Formula & Symmetry & Case & Method & Distance of the indium atom from its nominal lattice position [Å] \\
\hline
MgO & Fm-3m & In on Mg's site, charge +1 & r2SCAN & 0.00 \\